Simulation summary

Crystal & Space group & Functional & Heat of formation [eV/atom] & experiment \\
\hline
orthorhombic ferrous sulfide (FeS) & Pnma & DFT-r2SCAN & -0.5 & FeS (pyrrhotite): formation enthalpy = -100.4 kJ/mol (298 K) \\